DFT results

Compound, Symmetry, Method, Result
C8H20I4N2O2Pb, "C2/c, monoclinic", r2SCAN+rVV10, hole mass (along b) 0.26 m_e; hole mass (along a) 0.27 m_e
Bi2Sn2Te2S3, "P-3m1, trigonal", r2SCAN+rVV10, hole mass (in the ab plane) 0.22 m_e; hole mass (along c) 0.17 m_e